DFT results

formula, symmetry, system, method, remark, result
potassium sodium tin chloride KNaSn2Cl6, "R3, #146", -, SG4, doubtful, "mean clamped-ion dielectric constant 3.162; n_avg (long-wavelength limit, mean over directions) 1.778; optical anisotropy Δn (ne − no) -0.024"
Rb2HgGeSe4, "I-42m, #121", under biaxial strain of -0.5% in the (100) plane, DFT (PBEsol), -, calculated minimum direct energy gap 1.648 eV
intermetallic TiNb5, "Cmmm, #65", P = 7.5 GPa, HSE03, -, calculated VBM–CBM gap 0.00 eV
intermetallic LuAl, "Pm-3m, #221", "ε_[001] = +1.6%, uniaxial", DFT (PBEsol), without LO-TO splitting, ω_max(Γ) 239 cm^-1
beryllium zinc tin arsenide BeZnSn2As4, "I-42m, #121", -, MACE-MPA-0 (machine-learned potential), -, min. optical phonon freq. at Γ (imag. as negative) 72.43 cm^-1
Pb2In2STe4, "R3m, #160", -, r2SCAN+rVV10, -, average DOS within approximately ±0.2 eV of the Fermi level 0.221 states/eV per atom
In2AlP2N, "P3m1, #156", -, rSCAN, -, calculated VBM–CBM gap 0.00 eV
TaWGe2Si2, "C2/m, #12", -, PET-MAD-S 1.6 (machine-learned potential), -, B0 166 GPa
Zr2Si2TeSe, "P4mm, #99", under biaxial strain of +1% in the (110) plane, r2SCAN meta-GGA, without LO-TO splitting, ω_max(Γ) 337 cm^-1
intermetallic Ca2PdPt, "Fm-3m, #225", -, DFT (PBEsol), -, electron-phonon coupling parameter 0.101; electron MFP at 300 K 30.18 nm
Ir4NiAu, P4/mmm, -, r2SCAN meta-GGA, -, enthalpy of formation 0.17 eV/atom
BeHgGeSe4, "I-4, #82", -, r2SCAN meta-GGA, -, CBM effective mass 0.14 m_0